## tetragonal iridium palladium germanide IrPdGe (100) surface [P4/nmm, #129], d$_{slab}$ = 3.8 Å
GGA-PBEsol results
WF: 5.06 eV

## RuPd2NiGe2 [P4/nmm], (100) surface, 7.3 Å film
GGA-PBEsol results
WF: 4.73 eV

## tetragonal Ru$_{2}$Al$_{3}$ intermetallic [I4/mmm, #139], (001) surface, d$_{slab}$ = 21.4 Å
DFT-LDA results
WF: 3.45 eV

## ordered Sn$_{0.5}$Ge$_{0.5}$STe, two-dimensional structure
PBE+D3(BJ) results
remark: doubtful
WF: 5.00 eV